Simulation summary

binary-encounter-Bethe (BEB) theory on Hartree-Fock orbitals with an ωB97M-V threshold run on gaseous SiH2(SMe2), name: (dimethyl sulfide)dihydridosilicon (remark: not checked against measurements) finished: electron collisional ionisation rate coefficient in a Maxwellian plasma with kT_e = 2 eV = 1.1e-15 m³/s, electron collisional ionisation rate coefficient in a Maxwellian plasma with kT_e = 3 eV = 6e-15 m³/s, electron collisional ionisation rate coefficient in a Maxwellian plasma with kT_e = 5 eV = 2.8e-14 m³/s, electron collisional ionisation rate coefficient in a Maxwellian plasma with kT_e = 10 eV = 1.2e-13 m³/s
transition-state theory on r²SCAN+rVV10 run on H-covered Si0.75Ge0.25(001)-2×1, reaction H* + H* → H2(g) (recombinative desorption) at neighbouring atoms of two dimers in one row (Si-H and Si-H), 2.41 nm² cell (remark: this method missed its lab check on barriers; one random arrangement of the alloy) finished: log10 k (k in s⁻¹) at 400 °C = -3.2, log10 k (k in s⁻¹) at 600 °C = 0.8, log10 k (k in s⁻¹) at 800 °C = 3.3, log10 k (k in s⁻¹) at 1000 °C = 5.1
DFT-LDA run on a 4-layer stack of MoS2 in AbA BcB CbC BaB stacking, sites lettered from the bottom, anions in capitals (remark: not checked against measurements; the LDA lacks long-range dispersion) finished: Eb per interface = 12.72 meV Å⁻²
r²SCAN+rVV10 run on hydroxylated β-Ga2O3(010) with 5.8 terminal and 5.8 bridging OH/nm², reaction O-H* + MoO2Cl2 → O-MoO2Cl* + HCl (first ligand exchange), surface cell area 1.37 nm² finished: transition-state interatomic distance of the H–Cl bond made in the reaction = 1.62 Å, transition-state interatomic distance of the Mo–O bond made in the reaction = 1.93 Å, d(O–H) at the TS (bond cleaved) = 1.14 Å, d(Mo–Cl) at the TS (bond cleaved) = 3.00 Å, lower bound on ν‡ (imaginary mode, absolute value) = 212 cm-1
r²SCAN ΔSCF on r²SCAN+rVV10 geometries run on adsorbate-free Ru (0001) facet, C atom (bonded to 2 H, N and C; C-N 1.45 Å, C-C 1.53 Å) of intact adsorbed Hf(NEtMe)4, 0.63 nm⁻² coverage (remark: not checked against measurements; the hole is probably overscreened in this small cell; a charge-transfer final state, so the main line may lie higher) finished: core-level C 1s binding-energy shift (relative to C bonded to 2 H, N and C in gaseous Hf(NEtMe)4, after adding the adsorbate-free surface's work function) = 0.34 eV, final-state (screening) part of the C 1s shift (relative to C bonded to 2 H, N and C in gaseous Hf(NEtMe)4, after adding the adsorbate-free surface's work function) = -1.38 eV
r²SCAN on r²SCAN+rVV10 geometries run on monoclinic HfO2(-111) hydroxylated to 2.3 bridged and 2.3 terminal OH groups/nm², surface O atom (bonded to H and Hf, and to Si of the adsorbate; donating an H bond to Cl; 0.1 Å above the adsorbate-free surface's top heavy atom) beside reacted SiCl4 (split into Cl3Si (on Hf and O) and Cl (on Hf)), 0.76 nm⁻² coverage (remark: other products may be lower) finished: ground-state Bader charge of O = -1.52 e, atoms-in-molecules (AIM) charge on O with the core vacancy present and its charge counted = -0.94 e
r²SCAN run on amorphous oxide of In and Ga in the atomic ratio 2:1, O atom (bonded to 3 In; 2.55 Å from the defect) at interstitial H (charge -1; as H on metal; nearest metals In at 1.8 Å, In at 2.2 Å, In at 2.5 Å, In at 3.0 Å and In at 3.2 Å) (remark: not checked against measurements; a learned potential made the glass; usually not the lowest form at this charge; includes a lasting rearrangement of the glass; without the cell's charged background, about 0.2 eV higher per unit of positive charge; with the core hole its sign may differ) finished: initial-state O 1s core-level binding energy shift relative to the O average in the defect-free film = -0.64 eV, O 1s binding energy shift without final-state effects, relative to the same atom in the absence of the defect = -0.39 eV
harmonic transition-state theory on RPBE//rev-vdW-DF2 run on N2H4* dissociation to 2 NH2* on the Mo(110) surface covered with 12.5 NH per nm², 1.12 nm² surface supercell (remark: the barrier may be too high, as the path starts above the reactants' lowest state) finished: log10 of the reverse rate coefficient in s⁻¹ per surface site at 300 °C, for unit coverages of the reacting species = -16.4, log10(sr) at 300 °C, with sr the reactive sticking coefficient without blocking by the layer = -17.7
r²SCAN+rVV10 run on β-Si3N4(0001) functionalized with NH2 at 6.0/nm² and NH at 6.0/nm², band of the rock of NH2 bonded to Si (one mode per cell) at the reacting site after the step N-H* + SiMe2(NMe2)2 → N-SiMe2(NMe2)* + HNMe2, 1.5 nm² supercell (remark: such values missed their lab check in r2SCAN+rVV10; the product may have lower forms) finished: harmonic vibrational frequency = 904 cm-1, harmonic freq. (deuterated, H → D) = 724 cm-1
PBE0-D3(BJ)//ωB97X-D3(BJ) run on reaction CF3CH2OCF2CHF2(g) + e⁻ → CF3CH2OCF2⁻(g) + CHF2(g), parent molecule: 1,1,2,2-tetrafluoroethyl 2,2,2-trifluoroethyl ether (remark: not checked against measurements) finished: thermochemical threshold Eth(0 K) = 2.26 eV
LAK ΔSCF on r²SCAN geometries run on amorphous 1:3:2 indium-gallium-zinc oxide, O atom (neighbours Ga at 1.75 Å (which has 3 O), Ga at 1.86 Å (4 O); 2.83 Å from the defect) at an O vacancy holding one H (charge +1; as H on metal; the missing O was bonded to 2 Ga and 1 Zn; nearest metals Ga at 1.9 Å, Zn at 1.9 Å, Ga at 2.4 Å, Ga at 3.7 Å and Zn at 3.9 Å) (remark: not checked against measurements; a learned potential made the glass; without the cell's charged background, about 0.2 eV higher per unit of positive charge) finished: core-electron binding energy shift ΔCEBE of O 1s from the O mean in the defect-free film = 0.27 eV
ωB97X-D3(BJ) run on gaseous SiS2, name: silicon disulfide finished: energy of zero-point vibrations = 0.119 eV
LC-ωPBE-D3(BJ)/SMD//B3LYP-D4 run on Si–C bond cleavage in the SiC or SiCO cluster model SiF3-CH2SiH3 by HF2⁻ in aqueous solution, explicit solvation by 3 further H2O, 1 mol dm⁻³ etchant, by an associative mechanism (remark: this method missed its lab check) finished: overall free-energy barrier ΔG‡ (25 °C, largest climb from the reactants or any earlier minimum) = 111.4 kJ/mol, log10 of the per-bond transition state theory rate in s⁻¹ at 25 °C in 1 M etchant = -6.7
HSE06 at r²SCAN's lattice run on Si (silicon), complex of a single vacancy and an interstitial F atom, q = -1, point group Cs (remark: the ground state's spin is unsure) finished: length of the F–Si bond at the defect center in a supercell of 64 lattice sites with single-k-point sampling = 1.621 Å
HSE06+D3(BJ) run on an S vacancy near the interface of amorphous SiO2 on monolayer MoS2, 1.5 Å into the monolayer MoS2 from interface 2, at a site bonded to 3 Mo (remark: one site in one model; one charge is only metastable; the defect moves or rebonds away from this site; includes a wider rearrangement of the stack; not converged with the cell's size; this method missed its lab check) finished: vertical level above valence band of monolayer MoS2 (charge +2 to +1) = 0.27 eV, ionic relaxation energy in charge state +1 after a vertical transition from charge state +2 = 0.41 eV, offset ΔQ of the potential energy minima in the configuration coordinate diagram, +2/+1 = 29.2 amu^½ Å
ωB97M-V//ωB97X-D3(BJ) run on gas-phase dissociation GaMe2(SiH3)⁺ → GaMe(SiH3) + CH3⁺ (remark: not checked against measurements) finished: dissociation energy at 0 K = 4.65 eV
HSE06 on r²SCAN geometries run on non-crystalline InGaZnO4 formed by cooling at 270 kelvin per picosecond, In atom (bonded to 5 O; 3.73 Å from the defect) at an O vacancy (charge +2; the missing O was bonded to 3 In and 1 Ga; nearest metals In at 2.2 Å, In at 2.3 Å, Ga at 2.3 Å, In at 2.7 Å and In at 3.4 Å) (remark: such values missed their lab check, which had only other elements; a learned potential made the glass; the structure isn't a minimum in HSE06) finished: indium-115 quadrupolar coupling C_Q = -227 MHz
transition-state theory on optB88-vdW//r²SCAN+rVV10 run on bare (0001) face of cobalt, reaction Ru(tmm)(CO)3 → Ru(tmm)(CO)2* + CO* (Ru(tmm)(CO)3 = tricarbonyl(trimethylenemethane)ruthenium) at a full inhibitor layer of acetylacetone (enol) (bound by Hacac → C5H7O2* + ½ H2; 2.7 per nm²), surface cell area 1.47 nm², p = 10 Pa (remark: not checked against measurements; from a constrained structure, not a true saddle; the inhibitors move aside, over an unknown barrier; the product can fall back, so it assumes a further step that takes 1 s; with estimated vibrations) finished: log10 of the net turnover frequency in s⁻¹ at 150 °C, neglecting competing reactions = -11.7, log10 of the net turnover frequency in s⁻¹ at 250 °C, neglecting competing reactions = -12.4, log10 of the net turnover frequency in s⁻¹ at 350 °C, neglecting competing reactions = -12.9
rev-vdW-DF2 run on dried amorphous SiO2 with strained, exposed Si sites and 1.4 free OH/nm², band of the O-H stretch of OH bonded to Si (2 modes per cell), 1.5 nm² supercell (remark: not checked against measurements; one small patch, and a learned potential made the glass) finished: out-of-plane IR intensity per cell = 5.4 km/mol
ωB97M-V//PBE0-D3(BJ) run on gas-phase reaction MoCl4 → MoCl3 + Cl finished: bond-breaking enthalpy at 298 K = 322.0 kJ/mol, ΔGr at 298 K and 1 bar = 281 kJ/mol, ΔGr at 500 K and 1 bar = 252 kJ/mol, ΔGr at 700 K and 1 bar = 224 kJ/mol
optB88-vdW//rev-vdW-DF2 run on reaction RhO(MeCp)* → Rh(MeCp)* + O* on Rh(111) (remark: the same calculation in rev-vdW-DF2 missed its lab check) finished: activation energy from the adsorbed reactant = 0.16 eV
r²SCAN+rVV10 on r²SCAN geometries run on single K impurity in OSG (SiCOH) with a CH3/Si ratio of 1, midgap Fermi level (remark: not checked against measurements; the glass is a bond-switching model) finished: stable charge state q = 1 e
TASK on r²SCAN geometries run on GaN (P63mc) with Se on 2.08% of the N sites (9.2×10²⁰ cm⁻³), periodic array of neutral dopants, at the undoped r2SCAN lattice, no spin-orbit coupling (remark: the same calculation in HSE06 missed its lab check) finished: Burstein–Moss shift of the undoped host at the same electron concentration in the rigid-band approximation = 1.313 eV, optical effective mass m*_opt from rigidly filling the undoped host's conduction band with as many electrons = 0.406 m_e, unscreened plasma frequency ħω_p (rigid-band model of the undoped host, same electron density) = 1.76 eV
r²SCAN+rVV10 run on 8-cation-layer unsupported (100) slab of anatase TiO2 (space group I41/amd), pristine surfaces, ε_biaxial = +2% (remark: not checked against measurements) finished: average bond length of 2-fold coordinated surface O = 1.84 Å, ⟨q_Bader⟩ of surface O_2c = -1.03 e, average bond length of 3-fold coordinated surface O = 2.01 Å, ⟨q_Bader⟩ of surface O_3c = -1.25 e